{"compound": "Nb2SSeTe2", "space_group": "P3m1", "system": "P3m1 order with 27% unlike pairs", "method": "r²SCAN", "density of states within about 0.4 eV of the Fermi energy [states/eV per atom]": 0.766}
{"compound": "ZrSc₈P₆", "space_group": "R3̄", "system": "at 1.5 GPa", "method": "TASK", "density of states within about 0.4 eV of the Fermi energy [states/eV per atom]": 0.390}
{"compound": "InCuSbSe₄", "space_group": "Imma", "method": "PBEsol+D3(BJ)", "density of states within about 0.4 eV of the Fermi energy [states/eV per atom]": 0.397}
{"compound": "Au₆TiY", "space_group": "P1", "system": "P1 order with 67% unlike pairs", "method": "SG4", "density of states within about 0.4 eV of the Fermi energy [states/eV per atom]": 0.520}
{"compound": "In₇N₃As₃Sb", "space_group": "Imm2", "method": "LDA", "density of states within about 0.4 eV of the Fermi energy [states/eV per atom]": 0.157}
{"compound": "Ni₆CrW", "space_group": "Pmm2", "system": "+2% uniaxial strain along [010], other dimensions held", "method": "GGA-PBEsol", "density of states within about 0.4 eV of the Fermi energy [states/eV per atom]": 0.981, "largest on-site spin moment [μB]": 1.569, "strain energy per atom [meV/atom]": 5.497, "uniaxial tensile stress (negative in compression) [GPa]": 7.572}
{"compound": "GaMnZr₂Hf₃Sb₂", "space_group": "Amm2", "system": "spins alternating (100) planes", "method": "HSE06", "density of states within about 0.4 eV of the Fermi energy [states/eV per atom]": 0.362, "largest on-site spin moment [μB]": 4.430, "energy relative to the FM-initialized state [meV per Mn atom]": 105.5}
{"compound": "Pd₉Cr₂Zr", "space_group": "P4/mmm", "method": "PBEsol+SOC", "density of states within about 0.4 eV of the Fermi energy [states/eV per atom]": 0.915, "largest on-site spin moment [μB]": 2.872, "largest absolute orbital contribution to an atom's magnetic moment [μB]": 0.029}